With HSE06, we obtain for Mo3VTa2 (space group R-3m) (remark: doubtful: it includes the strain energy of another functional's geometry) an energy of mixing from TaV2 and TaMo2 in the Fd-3m structure of -79.15 meV/atom.